Calculated properties

exchange reaction PtH2F4(g) + BH3(g) → PtH3F3(g) + BH2F(g)
functional: ωB97X-D3(BJ)
remark: a species has a lower, rearranged form
interatomic distance R(Pt-H) of the newly created bond in the first product: 1.55 Å
MBO(Pt–H) for the new bond in the first product: 0.85
Hirshfeld stockholder charge on the first product's platinum atom: 0.66 e